Task: estimate the LDA result for a two-dimensional structure of TiSnPtS6 [R3, no. 146] (1 layer) (remark: doubtful).
Answer: electron affinity (EA) 5.9 eV